r²SCAN predicts that orthorhombic MnIr₂ (No. 65) (+3.6% uniaxial strain along [010], other dimensions held) (remark: doubtful: two programs disagree under PBEsol) has a shortest distance from Ir to its first shell of neighbours of 2.680 Å.